HSEsol gives Pt4S3Se3Te2 (space group P3m1) a calculated band gap of 0.19 eV.

r²SCAN gives tetragonal ordered Ti4FeZn0.5Cd0.5 (space group I4/mmm) a lowest optical phonon at the zone centre (negative if imaginary) of 108.2 cm⁻¹.